{"compound": "Pb3ZrTi2O9", "space_group": "P4mm", "method": "HSE06", "calculated E_gap [eV]": 3.14}
{"compound": "ScAlBN3", "space_group": "P3m1", "method": "AM05", "remark": "doubtful", "direction-averaged hole mass mh (harmonic mean) [m_0]": 1.436}
{"compound": "yttrium tantalate", "space_group": "Cmmm", "method": "WC", "remark": "doubtful", "electron band mass [m_0]": 0.84}
{"compound": "ScLa2AlO6", "space_group": "R3", "method": "PBEsol", "direction-averaged hole mass mh (harmonic mean) [m_0]": 1.892}
{"compound": "NaCrO2", "space_group": "C2/m", "method": "LDA", "highest spin moment of any atom [Bohr magnetons]": 2.445}
{"compound": "MnBi2S4", "system": "2D sheet", "method": "WC", "E_vac − E_VBM [eV]": 5.51}
{"compound": "CsGaF4", "space_group": "I-4m2", "method": "LDA", "second-order elastic constant C13 [GPa]": 28.72, "second-order elastic constant C33 [GPa]": 42.70, "second-order elastic constant C44 [GPa]": 21.47, "ν_VRH": 0.353, "aggregate compressional wave velocity VP [km/s]": 3.305, "vt (polycrystal) [km/s]": 1.575}
{"compound": "ZnSiPAs", "space_group": "R3m", "method": "PET-OMat-S (machine-learned potential)", "lowest Γ-point phonon frequency excluding acoustic modes (imaginary reported as negative) [cm^-1]": 77.70}